First-principles data

r2SCAN+rVV10 predicts that the removal of one surface atom as GeCl(g) on Ge(100)-(2×1), with one Cl on each dimer atom (1.28 nm² cell) (remark: not checked against measurements; an upper bound) has a minimum removal energy over the sites sampled, any ligands coming from the surface of 4.75 eV.
r2SCAN+rVV10 predicts that the removal of one surface atom as AlCl3(g) on Cl-covered RuAl(110) at a coverage of 16.0 Cl atoms/nm², starting from the clean surface (1.00 nm² surface cell) (remark: not checked against measurements; a rebuilt layer, which a real surface needn't reach; an upper bound; r2SCAN+rVV10's magnetism here may be an artefact) has a minimum removal energy over the sites sampled, any ligands coming from the surface of 0.88 eV.
r2SCAN+rVV10 gives the removal of one surface atom as TiF4(g) on anatase TiO2(001) fluorinated to 4.7 terminal F per nm², following replacement of 3.1 O per nm² with 2 F apiece (1.28 nm² surface cell) (remark: not checked against measurements; a rebuilt layer, which a real surface needn't reach; an upper bound) a minimum removal energy over the sites sampled, any ligands coming from the surface of 3.90 eV.
RPBE//r2SCAN+rVV10 gives the removal of one surface atom as SiCl3(g) on 4H-SiC(000-1) slab whose top C atoms each carry one H, after adsorbing 4.1 HCl per nm² (0.98 nm² surface cell) (remark: not checked against measurements; a rebuilt layer, which a real surface needn't reach; an upper bound; on the hexagonally stacked one of this polytype's two terraces) a minimum removal energy over the sites sampled, any ligands coming from the surface of 2.29 eV.
r2SCAN+rVV10 gives the removal of one surface atom as LaBr3(g) on hexagonal La2O3(0001), initially bare, with 3.3 O per nm² each replaced by 2 Br (1.20 nm² surface cell) (remark: not checked against measurements; a rebuilt layer, which a real surface needn't reach; an upper bound) a minimum removal energy over the sites sampled, any ligands coming from the surface of 6.39 eV.
r2SCAN+rVV10 gives the removal of one surface atom as CuCl(g) on HCl/Cu2O(111) (7.3 molecules nm⁻² adsorbed on the clean surface) (1.24 nm² surface cell) (remark: not checked against measurements; a rebuilt layer, which a real surface needn't reach; an upper bound) a minimum removal energy over the sites sampled, any ligands coming from the surface of 2.88 eV.
r2SCAN+rVV10 predicts that the removal of one surface atom as ZrCl4(g) on Cl-covered ZrN(100) at a coverage of 19.1 Cl atoms/nm², starting from the clean surface (0.84 nm² surface cell) (remark: not checked against measurements; a rebuilt layer, which a real surface needn't reach; an upper bound; its electronic state is in doubt; the slab may be too thin) has a minimum removal energy over the sites sampled, any ligands coming from the surface of 8.31 eV.
RPBE//r2SCAN+rVV10 predicts that the removal of one surface atom as Si(g) on initially unpassivated, dimerized silicon (100) in the buckled p(2×2) structure, after adsorbing 1.7 nitrogen atoms per nm² (1.18 nm² surface cell) (remark: not checked against measurements; a rebuilt layer, which a real surface needn't reach; an upper bound) has a minimum removal energy over the sites sampled, any ligands coming from the surface of 4.64 eV.
rev-vdW-DF2//r2SCAN+rVV10 gives the removal of one surface atom as H2O(g) on α-quartz SiO2(10-10) with 7.6 vicinal silanols per nm², after adsorbing 0.8 HF per nm² (1.31 nm² surface cell) (remark: not checked against measurements; an upper bound) a minimum removal energy over the sites sampled, any ligands coming from the surface of 0.61 eV.
HSE06//r2SCAN+rVV10 gives the removal of one surface atom as SiF4(g) on a-Si3N4 with F and NH (rearranged) plus 0.9 adsorbed HF per nm² (1.16 nm² surface cell) (remark: not checked against measurements; a rebuilt layer, which a real surface needn't reach; an upper bound; one patch of a glass that a learned potential made) a minimum removal energy over the sites sampled, any ligands coming from the surface of 6.63 eV.
r2SCAN+rVV10 predicts that the removal of one surface atom as RuBr4(g) on Br adsorbed on clean Ru(10-10), coverage 13.1 nm⁻² (0.92 nm² surface cell) (remark: not checked against measurements; a rebuilt layer, which a real surface needn't reach; an upper bound; r2SCAN+rVV10's magnetism here may be an artefact) has a minimum removal energy over the sites sampled, any ligands coming from the surface of 0.43 eV.
rev-vdW-DF2//r2SCAN+rVV10 gives the removal of one surface atom as AlI(g) on I adsorbed on clean Al(100), coverage 12.6 nm⁻² (1.27 nm² surface cell) (remark: not checked against measurements; a lower structure may exist; a rebuilt layer, which a real surface needn't reach; an upper bound; its electronic state is in doubt; may include the layer's own relaxation) a minimum removal energy over the sites sampled, any ligands coming from the surface of 0.92 eV.
RPBE//r2SCAN+rVV10 predicts that the removal of one surface atom as Ir(g) on initially bare Ir(100), after adsorbing 6.8 O per nm² (1.18 nm² cell) (remark: not checked against measurements; an upper bound) has a minimum removal energy over the sites sampled, any ligands coming from the surface of 7.05 eV.
r2SCAN+rVV10 predicts that the removal of one surface atom as AuCl3(g) on Cl adsorbed on clean Au(100), coverage 5.9 nm⁻² (1.34 nm² surface cell) (remark: not checked against measurements; an upper bound) has a minimum removal energy over the sites sampled, any ligands coming from the surface of 4.96 eV.
HSE06//r2SCAN+rVV10 gives the removal of one surface atom as CH4(g) on diamond(111), with one H on each top C atom, after adsorbing 13.7 H per nm² (0.88 nm² surface cell) (remark: not checked against measurements; a rebuilt layer, which a real surface needn't reach; an upper bound) a minimum removal energy over the sites sampled, any ligands coming from the surface of 4.20 eV.
RPBE//r2SCAN+rVV10 gives the removal of one surface atom as GaCl3(g) on GaN(0001) with 75% of the surface Ga atoms terminated by NH2 and 25% by NH3, after adsorption of 3.8 HCl/nm² (1.05 nm² surface cell) (remark: not checked against measurements; a rebuilt layer, which a real surface needn't reach; an upper bound; the polar slab has an unscreened field) a minimum removal energy over the sites sampled, any ligands coming from the surface of 1.72 eV.
r2SCAN+rVV10 predicts that the removal of one surface atom as TaCl5(g) on initially bare cubic TaN(100), after replacing 2.6 N per nm² by 3 Cl each (0.77 nm² cell) (remark: not checked against measurements; an upper bound; r2SCAN+rVV10's magnetism here may be an artefact; the starting surface has a lower form) has a minimum removal energy over the sites sampled, any ligands coming from the surface of 6.73 eV.
r2SCAN+rVV10 predicts that the removal of one surface atom as SiO(g) on reconstructed C54 TiSi2(001) slab with 3.8 O per nm² adsorbed (1.57 nm² surface cell) (remark: not checked against measurements; a rebuilt layer, which a real surface needn't reach; an upper bound) has a minimum removal energy over the sites sampled, any ligands coming from the surface of 4.17 eV.
rev-vdW-DF2//r2SCAN+rVV10 gives the removal of one surface atom as RhCl3(g) on Cl adsorbed on clean Rh(111), coverage 5.4 nm⁻² (0.75 nm² surface cell) (remark: not checked against measurements; an upper bound; r2SCAN+rVV10's magnetism here may be an artefact) a minimum removal energy over the sites sampled, any ligands coming from the surface of 7.58 eV.
r2SCAN+rVV10 gives the removal of one surface atom as NiO(g) on O/NiSi(010) (coverage 3.5 atoms nm⁻², clean starting surface, Pnma cell with b shortest) (1.13 nm² surface cell) (remark: not checked against measurements; a rebuilt layer, which a real surface needn't reach; an upper bound; the starting surface has a lower form) a minimum removal energy over the sites sampled, any ligands coming from the surface of 8.41 eV.
HSE06//r2SCAN+rVV10 gives the removal of one surface atom as SnF4(g) on initially bare rutile-phase SnO2(110) with O replaced by F (2 F per O) at an areal density of 7.0 O nm⁻² (1.29 nm² surface cell) (remark: not checked against measurements; a rebuilt layer, which a real surface needn't reach; an upper bound; sensitive to the slab's thickness) a minimum removal energy over the sites sampled, any ligands coming from the surface of 1.56 eV.
r2SCAN+rVV10 predicts that the removal of one surface atom as InI(g) on I-covered InP(110) at a coverage of 12.2 I atoms/nm², starting from the clean surface (1.47 nm² surface cell) (remark: not checked against measurements; a lower structure may exist; a rebuilt layer, which a real surface needn't reach; an upper bound) has a minimum removal energy over the sites sampled, any ligands coming from the surface of 1.11 eV.
RPBE//r2SCAN+rVV10 gives the removal of one surface atom as GaF(g) on F-covered GaAs(110) at a coverage of 5.9 F atoms/nm², starting from the clean surface (1.35 nm² surface cell) (remark: not checked against measurements; a rebuilt layer, which a real surface needn't reach; an upper bound) a minimum removal energy over the sites sampled, any ligands coming from the surface of 1.40 eV.
RPBE//r2SCAN+rVV10 predicts that the removal of one surface atom as SiF3(g) on Si0.5Ge0.5(100) with the buckled-dimer p(2×2) reconstruction, originally bare, with an adsorbed HF density of 6.5 nm⁻² (1.23 nm² surface cell) (remark: not checked against measurements; a rebuilt layer, which a real surface needn't reach; an upper bound; one random arrangement of the alloy) has a minimum removal energy over the sites sampled, any ligands coming from the surface of 2.42 eV.